Calculated properties

With r2SCAN, we obtain for an In atom (bonded to 6 O; 3.58 Å from the defect) at interstitial H (charge -1; as H on metal; nearest metals In at 2.0 Å, In at 2.0 Å, Ga at 3.0 Å, Ga at 3.2 Å and In at 3.5 Å) in amorphous indium-gallium oxide (2:1 In:Ga) (remark: not checked against measurements; a learned potential made the glass; usually not the lowest form at this charge; includes a lasting rearrangement of the glass; without the cell's charged background, about 0.2 eV higher per unit of positive charge; with the core hole its sign may differ) an initial-state In 1s core-level shift (CLS) from the mean In binding energy in the defect-free film of -0.18 eV and an initial-state ΔBE(In 1s) vs. the same atom without the defect of 0.00 eV.